formula & symmetry & case & functional & remark & result \\
\hline
clean MgO(100) surface & - & surface Mg atom (bonded to 5 O; 2.2 Å below the adsorbate-free surface's top heavy atom) beside intact adsorbed Si2Cl6, coverage 0.71 per nm² & r2SCAN on r2SCAN+rVV10 geometries & a bond of the surface opens & ground-state Bader charge of Mg 1.66 e; net Bader charge of the core-ionized magnesium atom, core-hole charge included 2.26 e \\
α-cristobalite SiO2(101) with 4.9 single silanols per nm² & - & Mg atom (in HMgO; bonded to O, and to 3 O of the surface) of the adsorbed product of the step O-Mg(C5H5)* + H2O → O-Mg(OH)* + CpH (earlier: MgCp2 binds at O-H and loses Cp as CpH), coverage 0.61 per nm² & r2SCAN on r2SCAN+rVV10 geometries & the product may have lower forms & ground-state Bader charge of Mg 1.69 e; net Bader charge of the core-ionized magnesium atom, core-hole charge included 2.34 e; ΔN_Bader of the adsorbate (core-hole state minus ground state, overestimates charge transfer) 0.26 \\
ruthenium aluminide & #221 & Mg_Al center & r2SCAN meta-GGA & - & net Bader charge of magnesium 1.60 e; Mg magnetic moment 0.0 μ_B; defect relaxation volume 2.9 Å^3; d_min(Mg-Ru) 2.63 angstrom; d_min(Mg-Al) 2.97 angstrom \\
an extra Mg atom in amorphous SiO2 & - & charge +2, mean over cells & r2SCAN meta-GGA & a learned potential made the glass & Bader charge of Mg at the migration saddle point 1.79 e; total spin moment at the transition state (TS) of the hop 0 μ_B; distance from Mg to its nearest atom at the transition state of migration 1.95 angstrom; E_strain of the glass (transition state of migration) 2.24 eV \\
Mg single atom + V_S(top) in free-standing GaS monolayer & - & where it lands from below & r2SCAN+rVV10 & - & Mg Bader charge 1.02 e; Hirshfeld-partitioned spin magnetization on Mg 0.72 μ_B; total spin magnetic moment 2 μ_B; shortest Mg–S interatomic distance 2.63 angstrom \\
Mg single atom + V_S(top) + V_S(bottom), nearest pair, in free-standing 1T-ZrS2 monolayer & - & where it lands & r2SCAN+rVV10 & - & Mg Bader charge 0.86 e; shortest Mg–S interatomic distance 2.49 angstrom; shortest Mg–Zr interatomic distance 3.07 angstrom \\
an extra Mg atom in organosilicate glass (SiCOH) with one methyl group to three Si & - & charge +2, mean over cells' lowest sites & r2SCAN meta-GGA & the glass is a bond-switching model & Mg Bader charge 1.79 e; total spin magnetic moment 0 μ_B \\
nickel monoaluminide & #221 & Mg diffusing by the vacancy mechanism, on Al's site, paired with a vacancy of Al & r2SCAN meta-GGA & - & Bader charge on Mg in the most stable configuration 1.59 e; magnetic moment of Mg in the lowest-energy state 0.0 μ_B; relaxation volume Ω_rel of the lowest-energy state -3.3 Å^3; minimum Mg-Ni distance in the ground state 2.55 angstrom; minimum Mg-Al distance in the ground state 2.80 angstrom \\